Calculated properties

Crystal	Symmetry	Method	Remark	Mixing enthalpy with respect to P2/m Na2LaSbTe4 and P2/m Na2LaSbS4 [meV/atom]
Na2LaSbTe2S2	P2/m	r2SCAN+D3(BJ)-ATM	doubtful: the cell and its end members may not have kept one structure	26.55
Na2LaSbTeS3	Pm	DFT (r2SCAN)	doubtful: the cell and its end members may not have kept one structure	2.728